Calculated properties

Al on Hf's site in a stack of amorphous HfO2 between Ti3AlC(001) electrodes, 2.9 Å from the electrode's outer plane at interface 1, at a site bonded to 1 Al + 5 O, 7.2×10¹³ per cm² by LAK (remark: one site in one model; includes a wider rearrangement of the stack; another form of the defect shifts it differently; only its sign was checked against measurements) → shift of the electron barrier (positive if the effective work function rises) -0.19 eV
H on O's site in a stack of monoclinic HfO2(010) between W(110) electrodes, 1.5 Å from the electrode's outer plane at interface 1, at a site bonded to 1 Hf + 2 W, 9.4×10¹³ per cm² by DFT-r2SCAN (remark: one site in one model; includes another atom's leaving its site; only its sign was checked against measurements) → shift of the electron barrier (positive if the effective work function rises) -0.02 eV
Al-for-Hf substitution in a monoclinic HfO2(001) stack with TaN(001) electrodes on both sides, 3.2 Å from the electrode's outer plane at interface 1, in the monoclinic HfO2, at a site bonded to 1 N + 6 O, 7.5×10¹³ per cm² by DFT-PBEsol (remark: one site in one model; the defect moves or rebonds away from this site; includes another atom's leaving its site; includes a wider rearrangement of the stack; only its sign was checked against measurements) → shift of the electron barrier (positive if the effective work function rises) 0.11 eV
N on O's site in a stack of amorphous HfO2 and amorphous SiO2 between TiN(001) electrodes with 1.7 more O per nm², 2.1 Å from the electrode's outer plane at interface 2 (with the amorphous SiO2), at a site bonded to 1 Si + 1 Ti, 8.6×10¹³ per cm² by DFT-r2SCAN (remark: one site in one model; only its sign was checked against measurements) → shift of the electron barrier (positive if the effective work function rises) 0.11 eV
interstitial O in a stack of amorphous ZrO2 sandwiched between TiN(001) electrodes, 3.2 Å inside the electrode from interface 1, 8.6×10¹³ per cm² by DFT-PBEsol (remark: one site in one model; the oxide holds a little charge at the Fermi level; only its sign was checked against measurements) → shift of the electron barrier (positive if the effective work function rises) -0.02 eV
interstitial C in a stack of orthorhombic Hf0.5Zr0.5O2 between TiN(111) electrodes with 5.6 more O per nm², 1.4 Å from the electrode's outer plane at interface 1, 6.3×10¹³ per cm² by LAK (remark: one site in one model; the defect moves or rebonds away from this site; the oxide holds a little charge at the Fermi level; only its sign was checked against measurements) → shift of the electron barrier (positive if the effective work function rises) 0.15 eV
N vacancy in a stack of monoclinic HfO2(001) sandwiched between TiN(111) electrodes, 3.5 Å inside the electrode from interface 1, at a site bonded to 6 Ti, 6.3×10¹³ per cm² by DFT-PBEsol (remark: one site in one model; the oxide holds a little charge at the Fermi level; only its sign was checked against measurements) → shift of the electron barrier (positive if the effective work function rises) 0.01 eV
substitutional Al_Ta in the a-Al2O3-based stack between TaN(001) electrodes, O excess 4.8 nm⁻², in the electrode's outer plane at interface 1, at a site bonded to 5 N + 1 O, 8.0×10¹³ per cm² by DFT-HSE06 (remark: one site in one model; only its sign was checked against measurements) → shift of the electron barrier (positive if the effective work function rises) -0.06 eV